First-principles data

- TaNb2CN2 (space group #187): rVV10 mean density of states in a window of roughly ±0.2 eV centred on EF 0.434 states/eV per atom
- C54-titanium disilicide, uniaxially strained by +0.75% along [010]: PBEsol dimensionless electron–phonon coupling λel-ph 0.278, electron mean free path at 300 K 12.06 nm
- antifluorite magnesium plumbide: PBEsol bulk modulus B0 39 GPa; vs lab value: bulk modulus 38.6 GPa
- HfTi2N3 (space group #164): PBEsol theoretical band gap Eg 0.00 eV
- B2 CuZn: LDA mean density of states in a window of roughly ±0.2 eV centred on EF 0.244 states/eV per atom, Fermi velocity averaged over the Fermi surface 13.60 10⁵ m/s, ħω_p (directional average) 9.778 eV, direction-averaged ρλ 7.064 10⁻¹⁶ Ω m²
- antifluorite lithium telluride: GW (G₀W₀@LDA) theoretical band gap Eg 3.63 eV
- GaAl3As4 (space group #156): PBEsol mh* (harmonic average over directions) 0.210 m_0
- ZrSiC2 (space group P3m1): PBEsol (remark: doubtful) electron effective mass 0.23 m_0